Calculated properties

crystal & symmetry & system & theory & remark & result \\
\hline
Ga1 In1 O4 Zn1 & R3m & point defect Pt$_\text{In}$, ordered model, charge +1 & HSE06 (partly with r2SCAN force constants) + T-matrix & not checked against measurements; the defect's scattering is probably a little low; a charged defect's resonance can depend on the cell's size; the real, disordered material conducts heat much less well & f$_{res}$,min from the phonon scattering phase shifts, sharp or broad resonance 2.6 THz \\
H penetration into stepped Rh(211) & - & the most weakly bound atom of an adsorbed layer of 9.9 H atoms/nm² (7 per cell), with the others left on the surface, from its most stable site on the surface to that up to 2.15 Å deep & rev-vdW-DF2 & not checked against measurements; the saddle leads to a state with another adatom moved & zero-point-exclusive overall barrier height 0.79 eV; barrier zero-point correction ΔZPE 0.04 eV; rate prefactor ν at 300 °C 7.8e+12 s⁻¹ \\
bare GaAs(110) & - & Cl atom (bonded to Ga of the surface) of reacted Cl2 (split into Cl (on As) and Cl (on Ga)), coverage 0.74 per nm² & PBEsol ΔSCF on r2SCAN+rVV10 geometries & its lab check passed, but had no case like this; other products may be lower & Cl 2p3/2 binding energy (referenced to the vacuum level of the adsorbate-free surface, calibrated to one measured line) 202.92 eV \\
zincite (ZnO) & - & Ag$_\text{Zn}$–V$_\text{O}$, charge +2, spin 1/2, about Cs symmetry, nucleus: O with 3 Zn at 1.94 to 2.00 Å and 1 Ag at 2.04 Å, 2.04 Å from the atom with the most spin, mean of 2 alike & HSE & - & isotropic part of the ¹⁷O hyperfine tensor -18.4 MHz; uniaxial hyperfine constant b of the oxygen-17 nucleus (A∥ = a + 2b) -22.9 MHz; ¹⁷O quadrupole coupling constant -2.26 MHz; EFG asymmetry parameter η 0.26; spin-up minus spin-down electron count in the atom's Voronoi cell 0.135 electrons; site-projected net spin of s character (PAW sphere) 0.003 electrons \\
O vacancy with 2 added H atoms near the amorphous ZrO$_2$/amorphous Al$_2$O$_3$ interface & - & 0.1 Å into the amorphous Al2O3 from interface 1 & TASK & one site in one model; the passivant doesn't stay bonded at the defect; the defect moves or rebonds away from this site; its depth differs with its charge; the same calculation in HSE06 missed its lab check & ε(+4/0) − E$_{VBM}$, a-ZrO$_2$ 2.88 eV \\
hydroxylated ($\bar{1}$11) surface of monoclinic HfO$_2$ with 2.3 terminal and 2.3 bridging OH groups per nm² & - & surface O atom (bonded to 2 Hf, and to C of the adsorbate; 0.8 Å below the adsorbate-free surface's top heavy atom) beside intact adsorbed C2H2, coverage 0.76 per nm² & r2SCAN on r2SCAN+rVV10 geometries & a bond of the surface opens & ground-state partial charge on O from Bader analysis -1.28 e; Q$_{Bader}$ of O (final state, incl. core-hole charge) -0.77 e \\
InP & F-43m & ordered alloy with Y on 1 of 8 In sites, neutral In7YP8 cell of symmetry F-43m, in tension along [111], other stresses relaxed & r²SCAN & - & transverse strain ε_[1$\bar{1}$0] under an applied tensile strain of 1% -0.3 %; transverse strain ε_[1$\bar{1}$0] under an applied tensile strain of 2.5% -0.7 %; transverse strain ε_[1$\bar{1}$0] under an applied tensile strain of 5% -1.3 %; transverse strain ε_[1$\bar{1}$0] under an applied tensile strain of 7.5% -1.8 %; transverse strain ε_[1$\bar{1}$0] under an applied tensile strain of 10% -2.2 %; transverse strain ε_[1$\bar{1}$0] under an applied tensile strain of 12.5% -2.6 % \\
adsorbate-free AlAs(110) & - & band of the C-C stretch of CH3 bonded to C (the lower in wavenumber of 2 such; one mode per cell) at the reacting site after the step AsH2C(CH3)3(g) → AsHC(CH3)3* + H* (at two bonded surface atoms (bare Al and bare As)), 1.4 nm² cell & GGA-PBEsol & the product may have lower forms & bond length averaged over the stretching bonds 1.522 Å \\
Mo3Al & Pm-3n & dissolved In, rich limits set by the pure elements or spontaneous vacancies, ignoring other compounds & RPBE on r2SCAN geometries & the same calculation in r2SCAN missed its lab check; this route is in doubt & equilibrium activation energy Q for diffusion via Mo vacancies in the Mo-rich limit, measured from its lowest-energy site 6.87 eV; activation energy for Mo-vacancy-mediated diffusion at equilibrium under Al-rich conditions, referenced to the most stable site 5.33 eV \\
α-quartz GeO$_2$ & - & Al$_\text{Ge}$–N$_\text{O}$, in its lowest form at each charge & DD-r2SCAN & the pair may not be bound; not checked against measurements & E(0/−1) - E$_{VBM}$ 4.32 eV; pressure coefficient of ε(0/-1) − E$_V$ -28 meV/GPa; rate of change with pressure of E$_C$ − E$_T$ for the (0/-1) level 76 meV/GPa \\
Si$_3$N$_4$ (amorphous, rearranged, with NH$_2$ and NH) & - & one impact of a neutral 35 eV Ar atom, incident along the normal, aimed at a point 0.1 Å from the highest Si atom, on a line that passes 0.60 Å from H 0.7 Å above the top and 0.66 Å from N at the top, slab at 0 K, at the moment of the greatest force on the projectile & r2SCAN+rVV10 on r2SCAN geometries & not checked against measurements; one trajectory, not a mean; a learned potential made the glass & E$_{pot}$ − E$_{pot}$(slab at rest, projectile at ∞) 9.96 eV \\
O3 Y2 & Ia$\bar{3}$ & bixbyite-type structure, in shear on (011) along [100], other stresses relaxed & r²SCAN & - & volumetric strain at a shear strain of 1.4% 0.0 %; volumetric strain at a shear strain of 3.5% 0.0 %; volumetric strain at a shear strain of 7% 0.0 %; volumetric strain at a shear strain of 10.5% 0.0 %; volumetric strain at a shear strain of 14% 0.0 %; volumetric strain at a shear strain of 17.5% -0.1 % \\
bilayer of WSiGeN4 (N-Si-N-W-N-Ge-N from the bottom) on MoSi2N4 in AbBcBbA BcCaCcB stacking & - & sites lettered from the bottom, anions in capitals, strained to a common lattice & rev-vdW-DF2 & not checked against measurements & distance from the top atomic plane of the lower layer to the bottom atomic plane of the upper layer 2.993 Å; dipole potential step (upper vacuum relative to lower vacuum) -396.7 mV; interlayer shear mode of rigid layers 16.3 cm⁻¹; ω$_{LBM}$ (rigid layers) 29.3 cm⁻¹ \\
4H-SiC & - & As replacing Si adjacent to vanadium replacing Si, 4H polytype, charge +1, spin 1/2, on the hexagonal site of Si and the quasi-cubic site of Si, about Cs symmetry, nucleus: V with 4 C at 1.94 to 2.02 Å, part of the defect and with the most spin & HSE & not checked against measurements & ⁵¹V quadrupolar coupling constant 7.23 MHz; EFG asymmetry parameter η 0.11 \\
OH-terminated α-cristobalite SiO$_2$(101) with 4.9 single Si-OH groups per nm² & - & band of the Si-O stretch of OH bonded to Si (the lower in wavenumber of 2 such; one mode per cell) at the reacting site after the step Zn-O-H* + Hf(NMe2)4 → Zn-O-Hf(NMe2)3* + HNMe2 (earlier: ZnMe2 binds at O-H and loses Me as CH4, then H2O replaces the grafted group's Me with OH, releasing CH4), 1.6 nm² cell & rev-vdW-DF2 & the product may have lower forms & bond length averaged over the stretching bonds 1.644 Å \\
amorphous In-Ga-Zn-O (In:Ga:Zn = 2:1:1) & - & Zn atom (bonded to 5 O; to 4 O without the defect; 3.00 Å from the defect) at an O vacancy with one H 3.4 Å away (charge -1; as H on metal; the missing O was bonded to 3 In and 1 Zn; the metals nearest to the vacant site are Ga at 1.6 Å, In at 1.7 Å, In at 2.4 Å, Zn at 3.0 Å and In at 3.6 Å) & LAK on r2SCAN geometries & such values missed their lab check; a learned potential made the glass; metals trap two of the electrons, and in HSE06 such forms are almost never as stable as charge +1 & ⁶⁷Zn NQCC (C_Q) -10.2 MHz \\